| Formula | Symmetry | System | Functional | Result |
|---|---|---|---|---|
| RuAl (ruthenium monoaluminide) | Pm-3m, #221 | Ca_Ru center | r²SCAN | net Bader charge of calcium 1.13 e; Ca magnetic moment 0 μB; relaxation volume ΔV_rel 13.0 Å3; minimum Ca-Al distance 2.80 angstrom; minimum Ca-Ru distance 2.93 angstrom |
| single Ca atom on freestanding 1T-HfSe₂ monolayer with one Se vacancy in the top Se layer | - | adsorbed state for incidence from below | r2SCAN+rVV10 | Q_B(Ca) 1.49 e; Hirshfeld moment on Ca 0.03 μB; net spin magnetization 2 μB; shortest Ca-Se distance 2.69 angstrom |
| α-aluminum(III) oxide | R-3c, #167 | La_Al–Ca_Al center, charge -1, atom: Ca with 6 O at 2.05 to 2.35 Å, part of the defect | r²SCAN | ground-state Bader charge of Ca 1.49 e |
| Ta₅N₆ | P6₃/mcm, #193 | Caᵢ migration | r²SCAN | Bader charge on Ca at the saddle point 1.23 e; μ(Ca) at the transition state 0 μB; defect relaxation volume in the saddle-point configuration 22.3 Å3; shortest Ca–N separation in the transition-state geometry 2.27 angstrom; shortest Ca–Ta separation in the transition-state geometry 2.94 angstrom |